Calculations on one He atom in Na$_2$Si$_2$O$_5$ in non-crystalline form with transition-state theory on r2SCAN on r2SCAN+rVV10 geometries (remark: not checked against measurements; a learned potential made the glass; uncertain by an order of magnitude or more; a real film may be far more permeable; in some cells the top is approximate, as no saddle converged) yield a 5-cell median of log₁₀ permeability at 25 °C in the dilute limit, with permeability in mol·m/(m²·s·Pa) of -23.8, a 5-cell median of log₁₀ permeability at 200 °C in the dilute limit, with permeability in mol·m/(m²·s·Pa) of -19.7 and a 5-cell median of log₁₀ permeability at 400 °C in the dilute limit, with permeability in mol·m/(m²·s·Pa) of -17.6.

With transition-state theory on r2SCAN+rVV10, we obtain for one H2 molecule in In$_2$O$_3$ in non-crystalline form (at one cell's bottleneck, in a ring of 4 In and 4 O atoms, centred 1.81 Å from the nearest atom of the undisturbed glass, closest contact H to O 1.89 Å) (remark: not checked against measurements; a learned potential made the glass; bonds of the glass change; for the intact gas, which may also react with the glass; uncertain by an order of magnitude or more; a real film may be far more permeable) a log10 of that cell's dilute-gas permeability in mol/(m s Pa) at 25 °C of -42.6, a log10 of that cell's dilute-gas permeability in mol/(m s Pa) at 200 °C of -31.9 and a log10 of that cell's dilute-gas permeability in mol/(m s Pa) at 400 °C of -26.5.